Task: estimate the MGGAC result for ordered KLiS$_{0.5}$Se$_{0.5}$ in P4mm.
Answer: calculated lowest direct band-gap energy E$_{dir}$ 4.341 eV

Task: estimate the PBEsol result for ordered AlSiAs$_{0.75}$P$_{0.25}$ in Cm.
Answer: harmonic average of the effective mass of holes over crystal directions 0.245 m_e, G$_{VRH}$ 45.97 GPa, Young's modulus E in the Hill approximation 115.7 GPa, highest phonon frequency at q = 0 for the cell used in the calculation 473.2 cm⁻¹, mixing enthalpy with respect to P3m1 AlSiP and P3m1 AlSiAs 0.366 meV atom⁻¹ and isotropic Poisson ratio (VRH) 0.258

Task: estimate the r2SCAN result for BaZrP2 in R-3m.
Answer: density of electronic states g(E) within roughly 0.2 eV on either side of the Fermi level 0.130 states/eV per atom

Task: estimate the r2SCAN result for Al$_{7}$P$_{2}$As$_{3}$Sb$_{2}$ in R3m (-3% equibiaxial strain in (10$\bar{1}$0)).
Answer: wavenumber of the lowest-lying optical phonon at the Brillouin zone centre (negative if imaginary) 35.72 cm⁻¹